DFT results

| formula | system | theory | remark | ⁷¹Ga quadrupolar coupling constant C_Q [MHz] |
|---|---|---|---|---|
| InGaZnO4 (amorphous) | Ga atom (bonded to 4 O; 3.48 Å from the defect) at an O vacancy holding one H (charge +1; as H on metal; the missing O was bonded to 1 In and 3 Ga; nearest metals Ga at 2.0 Å, Ga at 2.3 Å, Ga at 2.4 Å, In at 2.5 Å and Ga at 3.7 Å) | HSE06 on r2SCAN geometries | such values missed their lab check; a learned potential made the glass | 18.2 |